When SnSTe (P2/m) is calculated with HSE06 (remark: doubtful: it includes the strain energy of another functional's geometry), the formation enthalpy is -0.22 eV atom⁻¹.
We ran PBEsol on HfZrSi4C6 (Cm) (+1% biaxial strain in the (001) plane) and found that its orientationally averaged effective hole mass (harmonic average) is 0.893 m₀, its energy difference ΔE with respect to the unstrained lattice is 1.832 meV atom⁻¹ and its avg. in-plane stress (+ = tension) is 2.569 GPa.
When Co3Ag2Cu2 (I4mm) is calculated with SevenNet-l3i5 (machine-learned potential) (remark: without LO-TO splitting), the ω_max(Γ) is 266 1/cm.
We ran PET-OMat-S (machine-learned potential) on rhombohedral In2B2Al3As7 (R3m) (-2% biaxial strain in the (0001) plane) and found that its energy difference ΔE with respect to the unstrained lattice is 7.040 meV atom⁻¹ and its avg. in-plane stress (+ = tension) is -2.570 GPa.